Calculated properties

We ran r²SCAN on an O(i) center in Mg6BaGe2 (P4/mmm, No. 123) and found that its binding energy of one added O atom is 4.69 eV, its volume that one added O atom takes up is -0.2 Å³ and its change of the cell's net moment with one O atom added is 0.00 μB.
When interstitial O in BaTi2Ir2 (I4/mmm) is calculated with r²SCAN, the binding energy of one added O atom is 3.39 eV, the volume that one added O atom takes up is 34.7 Å³ and the change of the cell's net moment with one O atom added is 0.00 μB.
We ran r2SCAN+rVV10 on an O(i) center in CuGeAsTe (R3m, No. 160) and found that its binding energy of one added O atom is 1.78 eV, its volume that one added O atom takes up is -2.4 Å³ and its change of the cell's net moment with one O atom added is 0.00 μB.
We ran r²SCAN on an O(i) center in PdGe64 (R-3m, No. 166) (remark: with the framework broken) and found that its binding energy of one added O atom is 1.59 eV.
When interstitial O in SrNbO3 (Pnma) is calculated with r²SCAN (remark: with the framework broken), the binding energy of one added O atom is 3.08 eV.
When interstitial O in V3GaC2 (P63/mmc) is calculated with GGA-PBEsol, the binding energy of one added O atom is 1.55 eV, the volume that one added O atom takes up is 5.9 Å³ and the change of the cell's net moment with one O atom added is 0.00 μB.
When an O(i) center in Zn3Mo3N (Fd-3m, No. 227) is calculated with GGA-PBEsol, the binding energy of one added O atom is 0.42 eV, the volume that one added O atom takes up is 8.7 Å³ and the change of the cell's net moment with one O atom added is 0.00 μB.
We ran r2SCAN+rVV10 on interstitial O in Cd3Zn2TeSe4 (Imm2) and found that its binding energy of one added O atom is 0.31 eV, its volume that one added O atom takes up is 6.2 Å³ and its change of the cell's net moment with one O atom added is 0.00 μB.
When an O(i) center in rock salt InP is calculated with r²SCAN (remark: sensitive to the k-mesh), the binding energy of one added O atom is 2.23 eV.
We ran r²SCAN on interstitial O in Pt5In (Cmmm) and found that its binding energy of one added O atom is -0.99 eV, its volume that one added O atom takes up is 12.5 Å³ and its change of the cell's net moment with one O atom added is 0.00 μB.
When an O(i) center in Zn2Pt9Sb (P4/mmm, No. 123) is calculated with r²SCAN, the binding energy of one added O atom is -1.01 eV, the volume that one added O atom takes up is 13.5 Å³ and the change of the cell's net moment with one O atom added is 0.00 μB.
We ran r2SCAN+rVV10 on an O(i) center in ordered Cd0.5Zn0.5Te (I-42d, No. 122) and found that its binding energy of one added O atom is 0.43 eV, its volume that one added O atom takes up is 12.1 Å³ and its change of the cell's net moment with one O atom added is 0.00 μB.
When an O(i) center in MgSi (P21/m, No. 11) is calculated with DFT-LDA, the binding energy of one added O atom is 4.57 eV, the volume that one added O atom takes up is 6.5 Å³ and the change of the cell's net moment with one O atom added is 0.00 μB.
We ran r²SCAN on an O(i) center in Hf2CN (R-3m, No. 166) and found that its binding energy of one added O atom is 0.73 eV, its volume that one added O atom takes up is 11.9 Å³ and its change of the cell's net moment with one O atom added is 0.00 μB.
We ran r²SCAN on an O(i) center in Mg2C3 (C2/m, No. 12) and found that its binding energy of one added O atom is 1.70 eV, its volume that one added O atom takes up is 11.9 Å³ and its change of the cell's net moment with one O atom added is 0.00 μB.
When an O(i) center in Co3Fe2 (I4/mmm, No. 139) is calculated with r²SCAN (remark: with a doubt in its output), the binding energy of one added O atom is -0.09 eV.
We ran r²SCAN on an O(i) center in Cu5Ge2 (Cmcm, No. 63) (remark: sensitive to the k-mesh, with the framework broken) and found that its binding energy of one added O atom is 0.72 eV.
When an O(i) center in tau4-Al3FeSi2 (Pbcn, No. 60) is calculated with GGA-PBEsol, the binding energy of one added O atom is 3.20 eV, the volume that one added O atom takes up is 6.3 Å³ and the change of the cell's net moment with one O atom added is 0.00 μB.
When an O(i) center in GaHf4C2 (Cmcm, No. 63) is calculated with r²SCAN, the binding energy of one added O atom is 4.43 eV, the volume that one added O atom takes up is 7.8 Å³ and the change of the cell's net moment with one O atom added is 0.00 μB.
We ran r²SCAN on an O(i) center in Pd2Te (Pnma, No. 62) and found that its binding energy of one added O atom is -0.14 eV, its volume that one added O atom takes up is 6.8 Å³ and its change of the cell's net moment with one O atom added is 0.00 μB.
When interstitial O in CaNiVO(PO4)2 (Pnma) is calculated with r2SCAN+U, the binding energy of one added O atom is -1.20 eV, the volume that one added O atom takes up is 2.7 Å³, the change of the cell's net moment with one O atom added is 0.00 μB and the size of the change of volume on adding one O atom is 2.72 Å³.
When an O(i) center in HfYN2 (R-3m, No. 166) is calculated with r²SCAN, the binding energy of one added O atom is 1.81 eV, the volume that one added O atom takes up is 12.4 Å³ and the change of the cell's net moment with one O atom added is 0.00 μB.
We ran r²SCAN on an O(i) center in SnZrCu2 (P63/mmc, No. 194) and found that its binding energy of one added O atom is 2.30 eV, its volume that one added O atom takes up is 13.2 Å³ and its change of the cell's net moment with one O atom added is 0.00 μB.
We ran r²SCAN on interstitial O in La2NiGa (P21/m) and found that its binding energy of one added O atom is 4.98 eV, its volume that one added O atom takes up is 9.4 Å³ and its change of the cell's net moment with one O atom added is 0.00 μB.
When an O(i) center in Sc3SbTe2 (Immm, No. 71) is calculated with r2SCAN+rVV10, the binding energy of one added O atom is 4.13 eV, the volume that one added O atom takes up is 13.7 Å³ and the change of the cell's net moment with one O atom added is 0.44 μB.
We ran r²SCAN on an O(i) center in Ga6Ba5O14 (Cmc21, No. 36) (remark: for that concentration alone) and found that its binding energy of one added O atom is -0.42 eV.
We ran r²SCAN on an O(i) center in CoSi4 (I4/mmm, No. 139) (remark: with a doubt in its output) and found that its binding energy of one added O atom is 2.48 eV.
We ran r²SCAN on an O(i) center in Zr2MgN (R-3m, No. 166) and found that its binding energy of one added O atom is 4.91 eV, its volume that one added O atom takes up is 7.2 Å³ and its change of the cell's net moment with one O atom added is 0.00 μB.
We ran r²SCAN on an O(i) center in Co9Si4B2 (I-42m, No. 121) and found that its binding energy of one added O atom is -0.08 eV, its volume that one added O atom takes up is 9.1 Å³ and its change of the cell's net moment with one O atom added is 2.59 μB.
We ran r²SCAN on an O(i) center in Ni2N (P4/mmm, No. 123) and found that its binding energy of one added O atom is 0.17 eV, its volume that one added O atom takes up is 4.3 Å³ and its change of the cell's net moment with one O atom added is 0.00 μB.
When an O(i) center in Mn3Ni2O8 (C2/m, No. 12) is calculated with r2SCAN+U, the binding energy of one added O atom is -2.04 eV, the volume that one added O atom takes up is 9.2 Å³, the change of the cell's net moment with one O atom added is 0.00 μB and the size of the change of volume on adding one O atom is 9.23 Å³.
We ran r²SCAN on interstitial O in Nb2Te3 (C2/m) and found that its binding energy of one added O atom is 1.89 eV, its volume that one added O atom takes up is 89.1 Å³ and its change of the cell's net moment with one O atom added is -1.77 μB.